The (Sc_Hf + Ta_Hf) complex in monoclinic hafnia (P21/c, no. 14) (charge +1, spin 1/2, about C1 symmetry, nucleus: Hf with 7 O at 2.04 to 2.24 Å, 2.24 Å from the atom with the most spin) was studied in r2SCAN on HSE06 geometries (remark: the isotropic part lacks core polarization), where its Hf-177 isotropic HFCC equals -13.6 MHz and its ¹⁷⁷Hf anisotropic hyperfine parameter b (A∥ = a + 2b) equals -0.58 MHz.